Computed values

At the r2SCAN+rVV10 level, Mn substituting for Mo in free-standing monolayer 2H-MoTe2 shows a q at EF = E_VBM + Eg/2 of 0.00 e.

According to ωB97M-V without VV10//ωB97X-D3(BJ), gaseous SiEtF2 (name: ethyldifluorosilicon) (remark: not checked against measurements) has an α_iso (static, electronic) of 8.05 Å³.

According to r²SCAN, substitutional Ag in diamond cubic silicon in Fd-3m (charge state +1) (remark: rough, as its electronic state depends on the k-points; sensitive to a small gap between the defect's levels) has a spring constant for stretching between silver and the closest silicon atom of 6.0 eV/Å², a radial force constant kr between Ag and each of the 2nd to 3rd closest neighbouring Si atoms of 4.3 eV/Å² and an Ag–Si stretching force constant for the 4th nearest Si atom of 3.6 eV/Å².

At the r²SCAN level, an isolated 0.66 nm thick (100) slab of tantalum phosphide in I41md (number of atomic layers N = 4) shows a relaxed d_1,2 (top layer = 1) of 1.558 Å, a relaxed d_2,3 (top layer = 1) of 1.739 Å and a relaxed d_3,4 (top layer = 1) of 1.558 Å.

At the rev-vdW-DF2 on r2SCAN+rVV10 geometries level, one Cs atom on unsupported monolayer h-BN with a di-vacancy defect (remark: the same calculation in r2SCAN+rVV10 missed its lab check) shows a binding energy at the most stable site, relative to the free atom (positive = bound) of 3.78 eV, an energy at the penetration transition state, referenced to the free atom of 1.82 eV, a ΔE at the most stable site, relative to an adatom on the defect-free sheet of -3.48 eV and an energy at the through-sheet saddle point with respect to an adatom on the defect-free sheet of 2.12 eV.

At the rev-vdW-DF2 level, cyclo-CCH2CH2CHCHCH2CH2CH_ads at the Ir(211) surface shows a net adsorbate charge (Bader partitioning of the electron density) of -0.17 e, a ΔWF on adsorption, 1.09 nm² per adsorbate of -1.28 eV and an ω_max of the adsorbate (harmonic) of 3003 1/cm.

According to HSE06-D3(BJ)//r2SCAN+rVV10 with a ωB97M-V cluster correction, the etch step (*Ge)(*GeH)(*Si)Si(OH) + HCl(g) → (*Ge)(*GeH)SiCl(OH) + *SiH (HCl breaking the Si-Si back bond) on Si0.5Ge0.5(100), with OH on each dimer's Si and H on its Ge, on alternate sides of the row (at the Si that starts bonded to O at 1.66, Si at 2.36, Ge at 2.40 and Ge at 2.47 Å, whose 2.36 Å bond breaks, 1.22 nm² cell) (remark: not checked against measurements; one random arrangement of the alloy) has an E_ads of the reactant (negative if bound) of -0.47 eV and a product energy minus the sum of the isolated reactant energies of -0.67 eV.

According to LDA on r2SCAN+rVV10 geometries, a P4mm PbTiO3(001) ferroelectric capacitor with RuO2-terminated SrRuO3(001) top and bottom electrodes in short circuit (17 cation planes thick, ending in PbO, cubic perovskite SrRuO3 strained to fit the film, abrupt single-domain model, with Ba in place of all the outermost cations at its top interface) (remark: not checked against measurements) has a net energy change on reversing the polarization from down to up of -0.18 J m-2.